Calculated properties

A surface Si atom (bonded to 3 Si, and to Cl of the adsorbate; 0.3 Å below the adsorbate-free surface's top heavy atom) beside reacted SiMeCl3 (split into CH3Cl2Si (on Si) and Cl (on Si)) on bare Si(100) slab with p(2×2) dimer buckling (at a coverage of 0.85/nm²) was studied in r2SCAN on r2SCAN+rVV10 geometries (remark: other products may be lower), where its Bader charge on Si in the ground state equals 0.54 e and its Bader charge on core-ionised Si, counting the hole's positive charge equals -0.52 e. Within DFT (PBEsol), Ta_6 on TiN(111):O, with O in all sites of the next N layer (most stable configuration found, no reaction with the surface) (remark: the same calculation in r2SCAN+rVV10 missed its lab check; a much lower form may have been missed; a larger cell may hold a lower, longer shape; rests on an intact structure that is metastable against reacting with the surface; an idealized termination) is found to have a splitting energy into 4-atom + 2-atom adsorbed clusters of 3.98 eV.